First-principles data

We ran DFT-HSE06 on Ga4AlAs2Sb3 (space group Imm2) (+1% biaxial strain in the (100) plane) and found that its computed direct gap Eg,dir is 0.703 eV, its strain energy Es is 2.004 meV atom⁻¹ and its average of the two in-plane principal stresses (tension taken as positive) is 1.290 GPa.